{"compound": "clean (111) surface of copper in comparison with amorphous SiO₂ bearing 4.1 OH per square nanometer", "system": "initial uptake of MoCl5 after the inhibitor butanethiol (100 Pa; a layer with a one-molecule gap in each cell wherever it stays), precursor partial pressure 10 Pa", "method": "transition-state theory on rev-vdW-DF2//r²SCAN+rVV10 (no better than guessing on published processes)", "remark": "this method missed its lab check on sticking probabilities; first steps on ideal surfaces, not a film's selectivity; one patch of a glass that a learned potential made; the limits are for a further step that takes 1 s or no time; the slab has a lower form; this approach missed its lab check on selectivity", "lower limit of log_10[R_uptake(Cu(111))/R_uptake(SiO₂)] at 250 °C": -3.2, "upper bound on log10 of the uptake-rate ratio, Cu(111) to SiO₂, at 250 °C": 1.9}